Task: estimate the DD-PBE0 on HSE06 geometries result for a Mn dopant on a La site in hexagonal lanthana (charge -1, spin 5/2, about C3v symmetry, nucleus: La with 7 O at 2.39 to 2.73 Å, 5.83 Å from the atom with the most spin, mean of 3 alike) (remark: hardly checked against measurements for such a metal; the isotropic part lacks core polarization).
Answer: ¹³⁹La isotropic hyperfine coupling constant 0.37 MHz and anisotropic ¹³⁹La hyperfine coupling constant b (A∥ = a + 2b) 0.11 MHz